DFT results

Formula	Case	Theory	Remark	Energy relative to AbA BcB stacking [meV per unit cell]	Interlayer spacing between the facing atomic planes [Å]	Electrostatic potential step (vacuum above minus below) [mV]
bilayer of WSSe (Se-W-S from the bottom) on WSSe (S-W-Se from the bottom) with its upper layer shifted 5/12 of the cell's long diagonal from AbA AbA stacking	at +4% biaxial strain, sites lettered from the bottom, anions in capitals, AbA BcB is at 1/3	r²SCAN+rVV10	not checked against measurements	8.66	3.331	-31.6